Calculated properties

r2SCAN+U gives Ra$_2$FeO$_3$I (P4/nmm) a computed band gap of 2.26 eV.
HSE06 predicts that ZrGeF$_6$ (Fm$\bar{3}$m) has a computed band gap of 6.02 eV.
HSE06 gives K$_2$BaAs$_2$ (P4$_2$/mnm) a computed band gap of 0.73 eV.
r²SCAN gives LiPdF4 (I41md) a computed band gap of 1.07 eV.
r2SCAN+rVV10 predicts that ScH$_2$(BH$_4$) (Pban) has a computed band gap of 0.00 eV.
r²SCAN gives LaB$_3$O$_6$ (P2$_1$) a computed band gap of 5.23 eV.
HSE06 gives CaMn$_2$F$_6$ (C2/c) a computed band gap of 5.81 eV.
r2SCAN+rVV10 gives CuAlP$_2$Se$_6$ (P31c) a computed band gap of 1.62 eV.
HSE06 predicts that Cu$_3$TeS$_3$Cl (R3m) has a computed band gap of 1.82 eV.
HSE06 gives KNaLa2O4 (I-4m2) a computed band gap of 5.00 eV.
r2SCAN+U+rVV10 gives Mn4AsCl5 (Pmm2) a computed band gap of 0.82 eV.
r2SCAN+rVV10 predicts that CoO(OH) (Fdd2) has a computed band gap of 1.24 eV.